Computed values

A (11-20)-oriented surface of AlGaN2 (P3m1, No. 156) (6.3-Å-thick slab) was studied in PBE, where its average nearest-neighbor distance equals 1.853 Å, its film thickness t from the outermost nuclear positions equals 4.869 Å and its minimum nearest-neighbour distance equals 1.803 Å.